Computed values

Y5Ga2Sn (space group I4/mcm) by r2SCAN -> spontaneous magnetization 0.042 T, electron spin polarisation at ε_F 19 %
LiAsTe2 (space group Cc) by r²SCAN+rVV10 -> d_NN(As–Te) 2.56 Å, d_NN(Li–Te) 2.91 Å